GGA-PBEsol predicts that Pb4CdSTe4 [No. 160] has a mean atomic volume of 30.4 Å³ per atom.
r²SCAN gives infinite-layer SrCuO2 a lowest optical-branch frequency at the BZ center (negative for an imaginary mode) of 154.1 cm^-1.
BEEF-vdW gives TiTa2W [C2] a mean atomic volume of 17.4 Å³ per atom.
GGA-PBEsol gives BeCd4Se5 [No. 82] a mean atomic volume of 25.3 Å³ per atom.